Crystal & Space group & Case & Method & Calculated band gap [eV] \\
\hline
LaYSc$_2$O$_6$ & P-3m1, #164 & in the unit cell of LaYAl$_2$O$_6$ & LDA & 3.11 \\
ordered GaSe$_{0.5}$S$_{0.5}$ & P3m1, #156 & +2% strain along [1-100], no Poisson relaxation & LDA & 0.66 \\